Computed values

SrRh2P2 [P3_221, trigonal] by PBEsol => enthalpy of formation -1.0 eV atom⁻¹
tilasite (CaMgAsO4F) by SevenNet-l3i5 (machine-learned potential) => enthalpy of formation -2.5 eV atom⁻¹
Pb2SeBr2 [R-3m, rhombohedral] by r²SCAN+rVV10 => enthalpy of formation -1.0 eV atom⁻¹
SrCu2Sn [R-3m] by LDA (remark: doubtful: it includes the strain energy of another functional's geometry) => enthalpy of formation -0.2 eV atom⁻¹
La2Ni2Sn [Immm, orthorhombic] by r2SCAN => enthalpy of formation -0.5 eV atom⁻¹
ZrCoZn [Cmcm, orthorhombic] by r²SCAN+rVV10 => enthalpy of formation -0.3 eV atom⁻¹
Mg4SO3 [Amm2, orthorhombic] by r²SCAN+D3(BJ) => enthalpy of formation -2.5 eV atom⁻¹
AgCuSn [Amm2] by PET-OMat-S (machine-learned potential) => enthalpy of formation 0.1 eV atom⁻¹
CaNiCu4 [P-6m2, hexagonal] by optPBE-vdW => enthalpy of formation -0.2 eV atom⁻¹
Sr2InRh3O8 [R3m, rhombohedral] by r2SCAN => enthalpy of formation -1.7 eV atom⁻¹
AgCuAl2 [Cm, monoclinic] by HSE06 (remark: doubtful: it includes the strain energy of another functional's geometry) => enthalpy of formation 0.0 eV atom⁻¹
In5GaAsPSb4 [Cm] by PBEsol => enthalpy of formation -0.1 eV atom⁻¹
ScGe2SbSe2S3 [Cm] by r²SCAN+rVV10 => enthalpy of formation -0.7 eV atom⁻¹
ZrRuSe [F-43m, cubic] by r2SCAN => enthalpy of formation -0.8 eV atom⁻¹
Au2AgCoIn2 [P-4m2] by PBEsol (remark: not the ground state) => enthalpy of formation 0.1 eV atom⁻¹
Hf5ZrGa2N2 [Amm2, orthorhombic] by WC (remark: doubtful: it includes the strain energy of another functional's geometry) => enthalpy of formation -1.2 eV atom⁻¹
Cs2TlIrCl6 [Fm-3m] by r2SCAN => enthalpy of formation -1.5 eV atom⁻¹
CaMgInZn3 [I4/mmm, tetragonal] by PET-OMAD-S (machine-learned potential) => enthalpy of formation -0.1 eV atom⁻¹
Ca2AgIn [P4/mmm] by r²SCAN+SOC => enthalpy of formation -0.4 eV atom⁻¹
VCu3 [Fm-3m, cubic] by r2SCAN => enthalpy of formation 0.2 eV atom⁻¹
Na2Ca2SbBi [P4mm, tetragonal] by PBEsol => enthalpy of formation -0.6 eV atom⁻¹
Ti2FeIr2PdAl2 [P-4m2] by SevenNet-l3i5 (machine-learned potential) => enthalpy of formation -0.9 eV atom⁻¹
CaSiAs2 [I-42d, tetragonal] by PBEsol => enthalpy of formation -0.6 eV atom⁻¹
Zr4Nb3VW4 [P2/m, monoclinic] by PET-OMAD-S (machine-learned potential) => enthalpy of formation 0.0 eV atom⁻¹